ZnCu2SiSeS3 in P1
functional: an optimally tuned hybrid with spin-orbit coupling
calculated band gap: 2.93 eV

SrZnB2O5 in C2
functional: HSE06
calculated band gap: 5.47 eV

La2Te in Pnma, wavelength: 633, thickness: 10
functional: r2SCAN+rVV10
yellowness b*: 29
chroma C*: 29
share of sunlight that a flat surface absorbs: 44 %
transmittance of daylight through a film 10 nm thick: 44 %
width of the hyperbolic range of photon energy: 0.00 eV
contrast of the reflectance between polarisations at 633 nm: 4 points

GaCdAsS in Pmn21
functional: DD-r2SCANH with spin-orbit coupling
calculated band gap: 1.68 eV

CdGeAsP in I212121
functional: HSE06
formation energy: -0.14 eV per atom

Y3P2Se in C2/m
functional: r2SCAN
density: 4.86 g/cm³
energy above competing phases: -6 meV/atom
cohesive energy: 5.62 eV/atom
states at Fermi level: 0.26 per eV per atom

VPtO4 in I41md
functional: HSE06
calculated least direct gap: 2.37 eV

perovskite CrYO3
functional: r2SCAN+U
magnetic moment: 0.00 μB per atom

ThMnCo4 in Cmmm, (130) surface
functional: r2SCAN
surface energy: 1.88 J/m²

Hf2Sr3O7 in Ccce
functional: PBE0
volume: 14.6 Å³ per atom

Ni2K3O4 in Cmcm
functional: r2SCAN+U
density: 3.45 g/cm³
energy above competing phases: -11 meV/atom

RuNb4 in R-3m
functional: r2SCAN
resistivity at 300 K of a square wire 8 nm wide in r2SCAN: 20.5 μΩ cm

body-centered tetragonal In
functional: Meep, on r2SCAN
wire-grid extinction ratio at 365 nm: 26.1 dB
wire-grid transmittance at 365 nm: 88 %

Y3InN in Pm-3m
functional: r2SCAN, quasi-harmonic to first order
mean linear thermal expansion at 300 K by r2SCAN: 8.93 10⁻⁶/K
mean linear thermal expansion from 300 to 1000 K by r2SCAN: 9.7 10⁻⁶/K
mean Grüneisen parameter at 300 K by r2SCAN: 1.40
thermal pressure coefficient at 300 K by r2SCAN: 2.41 MPa/K

GaNaTe2 in I4/mcm
functional: strained cells' levels (r2SCAN, without spin-orbit coupling)
holes' deformation potential: 1.4 eV

GaAlAsP in R3m, temperature: 300
functional: r2SCAN
lattice thermal conductivity in its best direction at 300 K by the Boltzmann equation in r2SCAN: 51.70 W/(m K)
mean lattice thermal conductivity with one isotope of each element at 300 K by the Boltzmann equation in r2SCAN: 48.43 W/(m K)
share of the heat-carrying phonons' scattering that is by four-phonon collisions at 300 K by the Boltzmann equation in r2SCAN: 8.2 %
free path beyond which half of the heat is carried at 300 K by the Boltzmann equation in r2SCAN: 178.9 nm
lattice thermal conductivity along a at 300 K by the Boltzmann equation in r2SCAN: 51.70 W/(m K)
lattice thermal conductivity along b at 300 K by the Boltzmann equation in r2SCAN: 51.70 W/(m K)